compound & space group & system & method & calculated E$_g$ [eV] \\
\hline
Ta$_2$Rh$_2$In(001) surface & #139 & 8.4 Å film & HISS & 0.00 \\